First-principles data

Task: estimate the one-shot HSE06 on r²SCAN+rVV10 orbitals and geometries result for a vacuum-separated Hf0.5Zr0.5O2 (011) slab containing 8 cation planes and constructed from the non-centrosymmetric orthorhombic structure (space group Pca2_1) (polar axis c, Hf and Zr in alternating planes, 1 O²⁻ added on the positive face and 1 O²⁻ removed from the negative face per 37 Å² cell) (remark: not checked against measurements; the bare film is only metastable; it may have no barrier to the lower form; only metastable).
Answer: IP − IP_bare (each from the bulk valence band edge and averaged over both faces) 0.25 eV